Crystal; Space group; Functional; Remark; Electron band mass [mₑ]
CuBiO4; I-4; LAK; -; 0.55
Ga4AlSb5; R3m; DFT (r2SCAN); -; 0.04
CdZn2Se2Te; P3m1; hybrid DFT (HSE06); -; 0.11
HfSiC2; R3m; DFT (PBEsol); doubtful; 0.45
Sn2SiS3Se3; P3m1; rVV10; -; 0.55
Ba2AgAuO4; C2/m; OFR2; -; 0.65
Mg4CdTe5; I-4m2; TM; -; 0.18
AlClBrI; P21/m; rVV10; -; 0.40